Calculated properties

At the r²SCAN+rVV10 level, monoclinic CdPb2O2Cl2 (No. 12) (remark: without LO-TO splitting) shows an ω_max(Γ) of 478 cm^-1. At the r²SCAN+U level, Ce2O3 (P-3m1) (at 300 K) shows a lattice contribution to the thermal conductivity along a within one grain of size 100 nm of 3.1 W m-1 K-1, a κ_L along b in a single 100 nm grain of 3.1 W m-1 K-1 and a grain-interior phonon thermal conductivity parallel to c at 100 nm grain size of 2.9 W m-1 K-1.